DFT results

Experiment gives SiO2 (amorphous) an ionisation energy of 9.4 eV.
Task: estimate the PBEsol result for the (001) surface plane of α-cristobalite silica (7.0 Å thick film).
Answer: ionization energy 8.07 eV

Q: What does PBEsol give for Ba substituting for Rb in Rb2PdH4 (I4/mmm) (1 in 8) (remark: doubtful)?
A: The total spin moment per cell is 0.177 μ_B and the maximum spin magnetic moment on a single atom is 0.009 μ_B.

Task: estimate the r²SCAN result for a Ca dopant on a Ba site (site 2 of 2) in Al1 Ba3 Fe2 O9 (P3̄m1) (site fraction 1/9).
Answer: density of states N(E) averaged over approximately EF ± 0.4 eV 0.227 states/eV per atom, spin polarization near EF 9.99 %, total spin moment per cell 21.09 μ_B and maximum spin magnetic moment on a single atom 3.722 μ_B

Q: What does HISS give for an As dopant on a S site (site 6 of 8) in S8 Ta2 V1 W1 (P3m1) (site fraction 1/24)?
A: The total spin moment per cell is 8.858 μ_B and the maximum spin magnetic moment on a single atom is 1.202 μ_B.